Simulation summary

## monoclinic Cr3MgO9 in Cc
r²SCAN+U shifted to the HSE06 gap results
refractive index in the long-wavelength limit: 2.11
high-frequency relative permittivity: 4.43
index of refraction at 589 nm: 2.39
Δn(λ → ∞): 0.094
Δn(589 nm): 0.283
photon energy hν at the 1 per micron onset of direct absorption: 2.26 eV

## tetragonal Pd12ScY3 in P4/mmm
r2SCAN meta-GGA results
unscreened plasma frequency: 4.44 eV
RMS Fermi velocity: 5.69 ×10⁵ m/s
interconnect figure of merit ρλ: 16.4 ×10⁻¹⁶ Ω m²